{"compound": "PuTiCl6", "space_group": "C2/m, #12", "method": "r2SCAN+U+rVV10 shifted to the HSE06 gap", "zero-frequency electronic refractive index": 1.89, "optical dielectric constant": 3.56, "optical constant n at 589 nm": 1.95, "birefringence Δn at long wavelengths": 0.136, "birefringence at 589 nm": 0.179, "direct optical absorption onset E_onset at 1 μm⁻¹ [eV]": 2.68}